Calculations on a metal-ferroelectric-metal stack of (001)-oriented P4mm PbTiO3 and Pt(001) electrodes at zero bias (13 cation planes thick, ending in TiO2, fcc Pt strained to fit the film, abrupt single-domain model, at the interface that the polarization points toward) with r2SCAN+rVV10 (remark: not checked against measurements) yield an areal density of contacts from the film's O to the electrode's Pt of 13.3 per nm², a shortest length of contacts from the film's O to the electrode's Pt of 2.42 Å, a mean length of contacts from the film's O to the electrode's Pt of 2.42 Å, an areal density of contacts from the film's Ti to the electrode's Pt of 26.6 per nm², a shortest length of contacts from the film's Ti to the electrode's Pt of 2.81 Å and a mean length of contacts from the film's Ti to the electrode's Pt of 2.81 Å.